IrSF (space group P3m1), P = 2 GPa by SevenNet-l3i5+D3(BJ) (machine-learned potential) -> lowest zone-centre optic mode frequency (negative when imaginary) 182.5 cm^-1
Cu3AlGa2O6 (space group C2/m) by PBEsol -> lowest zone-centre optic mode frequency (negative when imaginary) 87.76 cm^-1, mean high-frequency relative permittivity 5.931, orientationally averaged refractive index in the long-wavelength limit 2.436
MoAlGe (space group P3212), with the lattice vectors of MoSiGe by HSE06 -> lowest zone-centre optic mode frequency (negative when imaginary) 103.5 cm^-1
YSeI (space group Pmmn) by rVV10 -> lowest zone-centre optic mode frequency (negative when imaginary) 39.46 cm^-1
ordered Mg0.25Cd0.25Zn0.5 (space group I4/mmm), with the lattice vectors of MgAuZn2 by r²SCAN -> lowest zone-centre optic mode frequency (negative when imaginary) 132.4 cm^-1
WRh (space group Pmma), +1.2% biaxial strain in the (010) plane by PBEsol -> lowest zone-centre optic mode frequency (negative when imaginary) 81.93 cm^-1
CuAgAl2C2O2Cl8 (space group P1) by r2SCAN+D3(BJ) -> lowest zone-centre optic mode frequency (negative when imaginary) 28.41 cm^-1
ordered In0.4Al0.6P (space group I-4m2), P = 1 GPa by GFN1-xTB (tight binding) -> lowest zone-centre optic mode frequency (negative when imaginary) 48.59 cm^-1